r2SCAN gives Sr2HfZrO6 (P4/mmm) (remark: doubtful) a hole effective mass (harmonic mean over directions) of 1.294 m₀.

PBE predicts that Ba2BiTaO6 (No. 87) has an effective mass of electrons of 0.55 m₀.

PBE gives a sheet of HfSe2 a computed minimum direct band gap of 1.492 eV.

LDA predicts that CuPF4 (No. 65) (at 12 GPa) has an average volume per atom of 10.8 Å^3/atom.